{"formula": "near-interface O vacancy in a-Al₂O₃/β-Ga₂O₃(2̄01)", "case": "3-coordinated site (all Al) in amorphous Al₂O₃, 4.4 Å away from interface 2", "xc": "HISS", "remark": "one site in one model; a nearby site is lower; a lower state of another sort isn't counted; a lower structure may be missing; the same calculation in HSE06 missed its lab check", "thermodynamic transition level ε(+2/+1) relative to the β-Ga₂O₃ VBM [eV]": 4.83}